DFT results

* Mn2IrPtSn2 (#115): HSE06 (remark: doubtful) ΔE_mix vs. F-43m MnPtSn and F-43m MnIrSn -2.515 meV/atom